At the DFT (r2SCAN) level, Pd7Au intermetallic (Fm-3m) shows a density of 12.79 g/cm³, an energy above competing phases of 5 meV/atom, a cohesive energy of 4.03 eV/atom and a states at Fermi level of 1.21 per eV per atom.

At the DFT-PBEsol level, iridium thallium arsenide (Ir2TlAs2) (I4/mmm) shows a density of 11.83 g/cm³, an energy above competing phases of 140 meV/atom and a states at Fermi level of 0.20 per eV per atom.

According to DFT (r2SCAN), MnCoNiGa intermetallic (P4/nmm) has a density of 8.53 g/cm³, an energy above competing phases of 15 meV/atom, a cohesive energy of 4.22 eV/atom and a states at Fermi level of 0.27 per eV per atom.

At the r²SCAN+U level, Ni4GeO6 (Pmma) shows a density of 6.17 g/cm³ and an energy above competing phases of 48 meV/atom.